Calculated properties

At the r2SCAN+rVV10 level, AlCs₆S₄ (P6₃mc, hexagonal) shows a convex hull distance ΔE_hull of 2 meV atom⁻¹, a cohesive energy of 3.23 eV atom⁻¹ and a density of 3.89 g/cc.

According to r2SCAN+rVV10, PtLa₆Cl₁₁ (C2/m, monoclinic) has a convex hull distance ΔE_hull of 0.0 meV atom⁻¹, a cohesive energy of 5.07 eV atom⁻¹, a density of 4.70 g/cc and a DFT+SOC formation energy of -2.515 eV atom⁻¹.

At the r2SCAN level, ordered In₃.₅Ga₁.₅Sn (P2/m, monoclinic) shows a convex hull distance ΔE_hull of 91 meV atom⁻¹.

At the r2SCAN level, BiFr₂F₆ (P-3m1, trigonal) shows a convex hull distance ΔE_hull of 12 meV atom⁻¹, a density of 6.57 g/cc and a DFT+SOC formation energy of -2.556 eV atom⁻¹.

According to r2SCAN, Pt₅V₃ (P4/mmm, tetragonal) has a convex hull distance ΔE_hull of 26 meV atom⁻¹.

At the r2SCAN level, BiSrTeO₆ (P-31c, trigonal) shows a convex hull distance ΔE_hull of 66 meV atom⁻¹, a cohesive energy of 4.21 eV atom⁻¹ and a DFT+SOC formation energy of -1.553 eV atom⁻¹.

At the r2SCAN level, Na2AgNpSe4 (P2/m) shows a convex hull distance ΔE_hull of 74 meV atom⁻¹.

At the r2SCAN level, SnGa₃In₆ (R32, rhombohedral) shows a convex hull distance ΔE_hull of 83 meV atom⁻¹.

At the r2SCAN level, C15 Fe₂Gd shows a convex hull distance ΔE_hull of 8 meV atom⁻¹.

According to r2SCAN, Mg2In6Sn (C2/m) has a convex hull distance ΔE_hull of 81 meV atom⁻¹.

At the r2SCAN level, BiFr₃F₇ (Cm, monoclinic) shows a convex hull distance ΔE_hull of 38 meV atom⁻¹, a density of 6.26 g/cc and a DFT+SOC formation energy of -2.582 eV atom⁻¹.

According to r2SCAN, BiIn₉Mg₂ (P4/mmm, tetragonal) has a convex hull distance ΔE_hull of 78 meV atom⁻¹.

At the r2SCAN+rVV10 level, Cs₆I₅ (C2/m, monoclinic) shows a convex hull distance ΔE_hull of 55 meV atom⁻¹, a cohesive energy of 2.67 eV atom⁻¹, a density of 3.53 g/cc and a DFT+SOC formation energy of -1.572 eV atom⁻¹.

At the r2SCAN level, Sc₃SiN (Cmcm, orthorhombic) shows a convex hull distance ΔE_hull of 69 meV atom⁻¹, a cohesive energy of 5.55 eV atom⁻¹, a DOS at EF of 0.56 per eV per atom, a band-structure Sommerfeld coefficient γ_band of 6.55 mJ/(mol K²) and a density of 3.59 g/cc.

According to r2SCAN+U, Cu3TiO4 (C2/m) has a convex hull distance ΔE_hull of 35 meV atom⁻¹.

According to r2SCAN, Np₂Cs₅F₁₂ (C2/m, monoclinic) has a convex hull distance ΔE_hull of 13 meV atom⁻¹.

According to r2SCAN+U+rVV10, FrMn(O2)Cl3 (Pcca) has a convex hull distance ΔE_hull of 183 meV atom⁻¹ and a density of 3.76 g/cc.

At the r2SCAN level, AuLa₃C (C2/m, monoclinic) shows a convex hull distance ΔE_hull of 45 meV atom⁻¹, a cohesive energy of 5.02 eV atom⁻¹, a DOS at EF of 0.70 per eV per atom, a band-structure Sommerfeld coefficient γ_band of 8.20 mJ/(mol K²) and a density of 7.64 g/cc.

At the r2SCAN level, BiGa₂In₈ (C2/m, monoclinic) shows a convex hull distance ΔE_hull of 91 meV atom⁻¹.

According to r2SCAN, Fe₅Mn₂Ta (I4/mmm, tetragonal) has a convex hull distance ΔE_hull of 147 meV atom⁻¹.

According to r2SCAN, Mn₉Ti₂Hf (C2/m, monoclinic) has a convex hull distance ΔE_hull of 83 meV atom⁻¹.

According to r2SCAN, HfTa3Mn8 (P3m1) has a convex hull distance ΔE_hull of 36 meV atom⁻¹.

At the r2SCAN+U level, NaMoO2 (P2/c) shows a convex hull distance ΔE_hull of 0.0 meV atom⁻¹ and a density of 5.35 g/cc.

According to r2SCAN, ZnSmPmLi (P4mm, tetragonal) has a convex hull distance ΔE_hull of 44 meV atom⁻¹.

At the r2SCAN+rVV10 level, Sr₄AsSe₂ (Cmcm, orthorhombic) shows a convex hull distance ΔE_hull of 83 meV atom⁻¹, a cohesive energy of 4.09 eV atom⁻¹ and a density of 4.20 g/cc.

At the r2SCAN+U level, Co₂Y₅O₁₂ (P1, triclinic) shows a convex hull distance ΔE_hull of 22 meV atom⁻¹.

At the r2SCAN level, Al₂Fe (Fddd, orthorhombic) shows a convex hull distance ΔE_hull of 31 meV atom⁻¹.

At the r2SCAN level, MgZr5Sb3 (P63/mcm) shows a convex hull distance ΔE_hull of 63 meV atom⁻¹.